Computed values

lanthanum oxytelluride in P-3m1 / DFT-PBEsol / hole mass (harmonic mean over directions) 0.537 m_e / shear modulus (Hill average) 46.53 GPa / Young's modulus (Hill average) 118.9 GPa / elastic constant C11 138.9 GPa / elastic constant C12 61.50 GPa
InGa3Al3N7 in R3m / DFT (LDA) / hole mass (harmonic mean over directions) 0.626 m_e
SnTaSbO6 in C2 / DFT-HSE06 / hole mass (harmonic mean over directions) 1.268 m_e / energy of mixing from SnSb2O6 and SnTa2O6 in the C2/c structure -14.32 meV/atom
AlIn2Y2N5 in R-3m / DFT-r2SCAN / hole mass (harmonic mean over directions) 0.635 m_e